DFT results

At the PBE0-D3(BJ)/SMD//B3LYP-D4 with no outer waters and a literature proton hydration energy level, the aqueous equilibrium [Ga(C5H7O2)(H2O)4]²⁺ ⇌ [Ga(C5H7O2)(OH)(H2O)3]⁺ + H⁺ (ligand, in any protonation state: acetylacetonate) (remark: the same calculation in ωB97M-V/SMD missed its lab check; the method's mean absolute error on like measurements is 4.1 log units) shows a pKa at 25 °C of 1.0.
At the DFT-HSE06 level, the F–H complex (F_S–H_i) in molybdenite (moly disulfide) (P63/mmc) (2H, expt. lattice constants, q = 0, Cs defect symmetry) shows a bond length H-Mo (at the defect) of 1.635 Å and a bond length F-H (at the defect) of 1.740 Å.
According to PBEsol ΔSCF on r2SCAN geometries, the N–P complex (N_O–P_Si) in quartz (silicon(IV) oxide) (P3221) (charge 0, atom: O with 1 P at 1.58 Å and 1 Si at 1.65 Å, 1.6 Å from the defect) (remark: such values missed their lab check) has a core-level O 1s binding-energy shift (relative to the perfect crystal) of 0.62 eV.
At the RPA+rSE@PBEsol//r2SCAN+rVV10 level, HfCl4 adsorbed on bare GaN(10-10) (coverage 1.01 per nm², intact) (remark: not checked against measurements) shows an adsorption energy (negative if bound) of -3.91 eV.
According to optB88-vdW//r2SCAN+rVV10, the reaction HfCp2Cl2 → C10H9Cl2Hf* + H* (by C-H scission; HfCp2Cl2 = dichlorobis(cyclopentadienyl)hafnium) on bare Pt(111) slab (A = 1.07 nm² per cell) (remark: r2SCAN+rVV10 missed its lab check on barriers; a lower path may exist; a lower, reacted state exists; its electronic state is in doubt) has an activation barrier (from the adsorbed state) of 0.61 eV.
According to transition-state theory on RPBE, a single sodium atom on the (0001) face of cobalt (remark: the same calculation in r2SCAN+rVV10 missed its lab check on barriers; the prefactor is assumed, and may be tenfold off; only a scale, as the barrier is under 3 kT) has a rate per path of hopping in the easiest direction (25 °C) of 5.1e+12 s⁻¹, a rate per path of hopping in the easiest direction (100 °C) of 6.7e+12 s⁻¹, a rate per path of hopping in the easiest direction (250 °C) of 9.8e+12 s⁻¹ and a rate per path of hopping in the easiest direction (400 °C) of 1.3e+13 s⁻¹.
At the PBEsol + Boltzmann transport with a constant mean free path level, Li2AuGe (F-43m) (DFT-r2SCAN optimised crystal structure) (remark: the same calculation in r2SCAN missed its lab check) shows an apparent carrier density from the size of the mean Hall coefficient at 295 K of 3.20 ×10²² cm⁻³ and a Hall mobility at 295 K per nm of mean free path of 1.78 cm²/(V s).
According to transition-state theory on rev-vdW-DF2//r2SCAN+rVV10, the reaction Al (adatom) + Ga (top layer) → Al (top layer) + Ga (adatom) (an adatom's exchange into the top layer) on GaN(11-20) clean surface (A = 1.14 nm² per surface cell) (remark: not checked against measurements; its electronic state is in doubt) has a log10 of the rate constant of crossing the barrier in s⁻¹ (700 °C) of 6.5, a log10 of the rate constant of crossing the barrier in s⁻¹ (900 °C) of 7.6 and a log10 of the rate constant of crossing the barrier in s⁻¹ (1100 °C) of 8.3.
According to r2SCAN+rVV10, the reaction Mo(cht)(CO)3 → Mo(cht)(CO)2* + CO (Mo(cht)(CO)3 = tricarbonyl(cycloheptatriene)molybdenum) at a full inhibitor layer of acetic acid (bound by AcOH + OH* → C2H3O2* + H2O; 5.4 per nm²), less one molecule per cell, on a-Al2O3 (7.2 OH/nm²) (A = 1.11 nm² per cell) (remark: not checked against measurements; a spectator ligand has slipped on or left its metal; one patch of a glass that a learned potential made; the reference layer relaxed to a lower form; the slab has a lower form) has a transition-state energy (relative to the separated reactants) of 1.72 eV, an activation barrier (from the adsorbed state) of 2.60 eV, a shift of the transition-state energy by the inhibitor (inhibited less uninhibited surface, each at its best site) of 1.53 eV, a reaction energy (from the separated reactants to the adsorbed products) of 1.70 eV and a reaction energy (from the separated reactants to the separated products) of 1.63 eV.
At the PBE0-D3(BJ) on r2SCAN+rVV10 geometries level, the reaction Zr-O + H2O → Zr-OH + H-O of one molecule with one Zr-O bond in amorphous Zr2Al2O7 (at one 2.06 Å bond picked as typical, with the attacked Zr bonded to 8 O, and the leaving O to 3 Zr at angles of 111° and 121° to the bond) (remark: barely checked against measurements; a learned potential made the glass; other bonds change too; probably about 0.2 eV too low, to judge by coupled cluster on molecules; the search is unsure in glasses with a metal; the highest of 2 saddles; includes the molecule's move from another atom, where it may react more easily; the attacked bond doesn't fully break; a higher saddle may lie on the way) shows an activation barrier (from the molecule's lowest state beside the bond) of 1.31 eV.
At the PBEsol ΔSCF on r2SCAN+rVV10 geometries level, an O atom (bonded to H and C, and to Ni of the surface) of intact adsorbed acetic acid on pristine (010) facet of Pnma NiSi (smallest lattice constant b) (θ = 0.89 nm⁻²) (remark: not checked against measurements; the thin slab distorts; the surface is metastable, as it has a lower form; at best metastable, as a reacted form is lower) shows a core-level O 1s binding-energy shift (relative to O bonded to H and C in gaseous AcOH, after adding the adsorbate-free surface's work function) of -2.65 eV.
According to DFT-r2SCAN, a Zn atom (bonded to 4 O; 2.47 Å from the defect) at an O vacancy (charge 0; the missing O was bonded to 2 In, 1 Ga and 1 Zn; nearest metals In at 1.4 Å, Ga at 1.7 Å, Zn at 2.5 Å, In at 2.5 Å and In at 3.7 Å) in amorphous 3:1:1 indium-gallium-zinc oxide (remark: not checked against measurements; a learned potential made the glass; with the core hole its sign may differ) has an initial-state Zn 1s binding-energy shift (relative to its element's mean in the defect-free film) of 0.58 eV and an initial-state Zn 1s binding-energy shift (relative to the same atom without the defect) of 0.53 eV.
At the DFT-r2SCAN level, an In atom (neighbours O at 2.08, 2.09, 2.13, 2.20 and 2.27 Å; nearest metal Zn at 3.11 Å; 2.35 Å from the defect) at an O vacancy (charge +2; the missing O was bonded to 3 In and 1 Zn; nearest metals In at 2.2 Å, In at 2.4 Å, Zn at 2.5 Å, In at 2.5 Å and Zn at 3.1 Å) in amorphous InGaZnO4 (remark: not checked against measurements; a learned potential made the glass; without the cell's charged background, about 0.2 eV higher per unit of positive charge; with the core hole its sign may differ) shows an initial-state In 1s binding-energy shift (relative to its element's mean in the defect-free film) of 0.68 eV and an initial-state In 1s binding-energy shift (relative to the same atom without the defect) of 0.77 eV.
According to r2SCAN+rVV10, wurtzite-type Ga0.75Sc0.25N with yttrium substituted on 2.08% of the cation sites (fully relaxed, one Ga35Sc12YN48 SQS, uniform switching through the layered hexagonal (P6_3/mmc) structure) (remark: this method missed its lab check; real films switch at far lower fields) has an intrinsic coercive field from the path's steepest slope (forward) of 24.8 MV/cm and an intrinsic coercive field from the path's steepest slope (backward) of 24.5 MV/cm.
At the RPBE at r2SCAN's lattice level, the Sn–N complex (Sn_Hf–N_i) in baddeleyite-type hafnium(IV) oxide (charge state +2, C1 symmetry) shows a mean distance from N to 2 O neighbours (for the defect's N) of 1.378 Å.
At the RPBE on r2SCAN+rVV10 geometries level, a RuAl(001)/BaTiO3(001)/RuAl(001) capacitor (P4mm film, Ru-terminated electrodes) under short-circuit boundary conditions (single-domain BaO-terminated slab, 17 cation layers thick, CsCl-type RuAl constrained to the slab's in-plane lattice, abrupt contacts) (remark: the same calculation in r2SCAN+rVV10 missed its lab check; the electrode is strained by up to 5.9%; carriers spilled into the film in r2SCAN+rVV10, so barriers and fields reflect a pinned band edge, not the interface; includes any change in the interface's bonding) shows a change in the electron barrier on polarization switching (pointing away from the electrode minus toward it) of 0.19 eV.